First-principles data

At the HSE06 hybrid DFT level, rhombohedral In4Al3N7 (R3m) shows a volume per atom of 10.6 Å³/atom.
At the r2SCAN meta-GGA level, hexagonal Y3Au2Ag3 (P-62m) (+3% [11-20] uniaxial strain) shows a volume per atom of 22.9 Å³/atom.
At the DFT (PBEsol) level, orthorhombic Ag13In3 (Amm2) shows a volume per atom of 17.5 Å³/atom.
According to MACE-MPA-0 (machine-learned potential), YV2Ru3 (P4/mmm) (at 3 GPa) has a volume per atom of 15.5 Å³/atom.